formula, symmetry, case, theory, remark, E − E(Cm ordering) [meV per atom]
InGa3AlN5, P1, "P1 site ordering, fraction of unlike pairs = 60%", DFT (PBE), -, 11.14
Ga3P2As, Cm, "chemically ordered, Imm2", GFN1-xTB (tight binding), -, -2.162
InGa2AlSb4, P1, P1 order with 67% unlike pairs, r2SCAN meta-GGA, -, -0.322
GaAl2P3, Cmc21, Cmc21 order with 56% unlike pairs, GFN1-xTB (tight binding), -, -4.842
ordered Al0.5Ga0.5As, Pmc21, -, GFN1-xTB (tight binding), -, -1.663
In5NP3As, P1, "chemically ordered, P1", DFT (PBEsol), doubtful: it includes the strain energy of another functional's geometry, -0.749
Cd2SSe, P3m1, -, WC, doubtful: it includes the strain energy of another functional's geometry, 1.609
Ge2BiSbTe5, P1, "P1 site ordering, fraction of unlike pairs = 44%", DFT (PBE), doubtful: it includes the strain energy of another functional's geometry, -2.093